DD-r²SCANH run on 2H-SiC in P63mc, -0.75% biaxial strain in the (11-20) plane finished: calculated smallest direct gap = 5.355 eV [experimental value: unstrained SiC (cubic, F-43m): smallest direct gap = 6.0 eV (300 K)]